Within rev-vdW-DF2, adsorbed CH2CCH on Hf/N-terminated HfN(100) is found to have a net charge of the adsorbed species by Bader analysis of -0.70 e, a work function change upon adsorption at one adsorbate per 1.03 nm² of 0.15 eV and a maximum harmonic vibrational wavenumber of the adsorbate of 3097 cm-1.